Computed values

According to r2SCAN meta-GGA, the (100) surface of CdSb2 (Pna21) (17.0 Å film) has a surface energy of 0.26 J/m2.
According to rev-vdW-DF2, a nanosheet of boron nitride (P-6m2) (layer count 2) (remark: doubtful) has an ionization energy of 6.03 eV.
At the GGA-PBE level, the (0 1 0) surface of GeSiO4 (Cc) (film thickness 13.3 Å) shows an electron affinity of 5.42 eV.
According to HSE06@PBE, SnSSe (Cm) has a computed smallest direct gap of 1.578 eV.
At the HSE06@PBE level, the (010) surface of NaNO2 (Imm2) (11.0 Å film) shows a computed band gap of 3.97 eV. Experiment gives bulk NaNO2 (Imm2) an optical gap of 3.14 eV (single crystal, 298 K, approximate, optical absorption edge).
At the MACE-MPA-0+D3(BJ) (machine-learned potential) level, the (1 1 0) surface of zincblende cadmium selenide (F-43m) (film thickness 11.0 Å) shows a surface energy of 0.45 J/m2.
According to SevenNet-0 (machine-learned potential), Cd2BiSbGa2S8 (C2) has a highest zone-centre vibration of the computed cell of 303.1 cm⁻¹.
At the r2SCAN+D4 level, the (11-20) surface of CdBe4S3Se2 (R3m) (film thickness 5.4 Å) shows an electron affinity of 3.49 eV.